1. amorphous Zn46In33Si21 oxide: r²SCAN with HSE06's shift (remark: a learned potential made the glass) refractive index at 633 nm 1.927
2. amorphous Si37B24Al22La17 oxide: r²SCAN with HSE06's shift (remark: a learned potential made the glass) refractive index at 633 nm 1.638
3. amorphous Sn49Zn39Zr12 oxide: r²SCAN with HSE06's shift (remark: a learned potential made the glass) refractive index at 633 nm 2.070
4. a-Sn₀.₅₃Zn₀.₄₇O₁.₅₃: r²SCAN with HSE06's shift (remark: a learned potential made the glass) refractive index at 633 nm 2.067
5. a-ZnO-Al₂O₃-In₂O₃-SnO₂ (22 mol% Al₂O₃, 19.9 mol% In₂O₃ and 12.8 mol% SnO₂, balance ZnO): r²SCAN with HSE06's shift (remark: a learned potential made the glass) refractive index at 633 nm 1.915
6. a-Zn₀.₅₆In₀.₃₉Ga₀.₀₅O₁.₂₂: r²SCAN with HSE06's shift (remark: a learned potential made the glass) refractive index at 633 nm 2.144
7. a-In₀.₈Zn₀.₂O₁.₄: r²SCAN with HSE06's shift (remark: a learned potential made the glass) refractive index at 633 nm 2.163
8. amorphous B64H15Si14N7 at 2.358 g/cm³: r²SCAN with HSE06's shift (remark: a learned potential made the glass; this method failed a lab check: refractive index) refractive index at 633 nm 3.443
9. a-In₀.₆₇Ga₀.₃₃O₁.₅: r²SCAN with HSE06's shift (remark: a learned potential made the glass) refractive index at 633 nm 2.074
10. amorphous Al72La28 oxide: r²SCAN with HSE06's shift (remark: a learned potential made the glass) refractive index at 633 nm 1.803
11. amorphous Ga₂O₃/SnO₂-doped ZnO (7.5 mol% Ga₂O₃ and 6.5 mol% SnO₂): r²SCAN with HSE06's shift (remark: a learned potential made the glass) refractive index at 633 nm 2.030
12. a-In₂O₃-Al₂O₃-ZnO-SnO₂ (25.4 mol% ZnO, 16.7 mol% Al₂O₃ and 15.9 mol% SnO₂, balance In₂O₃): r²SCAN with HSE06's shift (remark: a learned potential made the glass) refractive index at 633 nm 2.023
13. amorphous Sn59Zn41 oxide: r²SCAN with HSE06's shift (remark: a learned potential made the glass) refractive index at 633 nm 2.078
14. a-In₂O₃-SiO₂-SnO₂-Ga₂O₃ (33.8 mol% SiO₂, 19.1 mol% SnO₂ and 4.4 mol% Ga₂O₃, balance In₂O₃): r²SCAN with HSE06's shift (remark: a learned potential made the glass) refractive index at 633 nm 1.945
15. amorphous In48Sn25Ga18Al9 oxide: r²SCAN with HSE06's shift (remark: a learned potential made the glass) refractive index at 633 nm 2.032
16. a-SnO₂-In₂O₃-Al₂O₃-Ga₂O₃ (19.5 mol% In₂O₃, 18 mol% Al₂O₃ and 12.8 mol% Ga₂O₃, balance SnO₂): r²SCAN with HSE06's shift (remark: a learned potential made the glass) refractive index at 633 nm 1.971
17. a-ZnO-SnO₂-Ga₂O₃ (40.4 mol% SnO₂ and 6.4 mol% Ga₂O₃, balance ZnO): r²SCAN with HSE06's shift (remark: a learned potential made the glass) refractive index at 633 nm 2.041
18. a-Si₀.₈₉B₀.₁₁ (2.267 g/cm3): r²SCAN with HSE06's shift (remark: a learned potential made the glass; this method failed a lab check: refractive index) refractive index at 633 nm 4.204
19. a-SiO₂-Y₂O₃-Al₂O₃-La₂O₃ (21.7 mol% Y₂O₃, 5.9 mol% Al₂O₃ and 3.9 mol% La₂O₃, balance SiO₂): r²SCAN with HSE06's shift (remark: a learned potential made the glass) refractive index at 633 nm 1.699
20. amorphous In40Zn40Ga10Sn10 oxide: r²SCAN with HSE06's shift (remark: a learned potential made the glass) refractive index at 633 nm 2.090
21. a-In₀.₈₅Sn₀.₁₅O₁.₅₇₅: r²SCAN with HSE06's shift (remark: a learned potential made the glass) refractive index at 633 nm 2.156
22. a-In₀.₈₄Zn₀.₁₆O₁.₄₂: r²SCAN with HSE06's shift (remark: a learned potential made the glass) refractive index at 633 nm 2.167
23. a-SnO₂-In₂O₃-ZrO₂ (35.9 mol% ZrO₂ and 19.8 mol% In₂O₃, balance SnO₂): r²SCAN with HSE06's shift (remark: a learned potential made the glass) refractive index at 633 nm 2.101
24. a-Si₀.₂₁C₀.₃₅N₀.₁₄H₀.₃ (2.013 g/cm3): r²SCAN with HSE06's shift (remark: a learned potential made the glass; this method failed a lab check: refractive index) refractive index at 633 nm 2.276